Computed values

According to PBE+rVV10L, tetragonal Bi₂Ta₃NbGe₄Sb₂ (I4mm) (remark: doubtful: it includes the strain energy of another functional's geometry) has a ΔH_mix relative to BiNb₂Ge₂Sb (P4mm) and BiTa₂Ge₂Sb (P4mm) of -2.646 meV/atom.